Simulation summary

crystal	system	method	remark	result
N dangling bond (backed by two Si) with S in place of the N near the interface of SiO2 on Si3N4	6.0 angstroms inside the Si<sub>3</sub>N<sub>4</sub> (amorphous) from interface 2	HISS	one site in one model; not checked against measurements	passivation reaction energy (negative if exothermic) exchanging atoms with orthorhombic S8 and N2 molecules (Fermi level at mid-gap of amorphous Si3N4) -0.15 eV
an N dangling bond (backed by three Ga) with S in place of the N near the interface of Al2SiO5 on GaN(0001)	1.2 Å into the GaN from interface 2, the N face, (000-1), of GaN against Al2SiO5	HSE06	one site in one model; not checked against measurements	passivation reaction energy (negative if exothermic) exchanging atoms with orthorhombic S8 and N2 molecules (Fermi level at mid-gap of GaN) -1.81 eV
N dangling bond (backed by three Ga) with S in place of the N near the interface of Al2O3 on Al0.25Ga0.75N(0001)	N-face Al<sub>0.25</sub>Ga<sub>0.75</sub>N(000-1)/Al<sub>2</sub>O<sub>3</sub>, interface no. 2, 1.2 Å on the Al<sub>0.25</sub>Ga<sub>0.75</sub>N side	HISS	one site in one model; not checked against measurements	passivation reaction energy (negative if exothermic) exchanging atoms with orthorhombic S8 and N2 molecules (Fermi level at mid-gap of Al0.25Ga0.75N) -2.02 eV